DFT results

Compound & Symmetry & System & Method & Remark & Result \\
\hline
La2CoNiO6 & R-3 & (11-20) surface, 10.9 Å film & vdW-DF-cx & doubtful & spin polarization ratio near the Fermi energy -65.77 % \\
Be3ZnTe4 & P-43m & - & r2SCAN & - & isotropic shear modulus μ (Hill approximation) 37.05 GPa; Young's modulus (Voigt–Reuss–Hill average) 91.57 GPa; elastic stiffness c11 93.31 GPa; elastic stiffness c12 39.98 GPa; elastic stiffness c44 46.18 GPa; ν$_{VRH}$ 0.236 \\